glassy InGaZnO4, O atom (bonded to 1 Ga and 3 Zn; 2.64 Å from the defect) at interstitial H (charge -1; as H on metal; nearest metals Zn at 1.7 Å, Zn at 1.7 Å, Ga at 2.2 Å, In at 2.8 Å and In at 3.0 Å) by HSE06 on r²SCAN geometries (remark: such values missed their lab check; a learned potential made the glass; usually not the lowest form at this charge) -> ¹⁷O quadrupolar coupling constant C_Q 2.37 MHz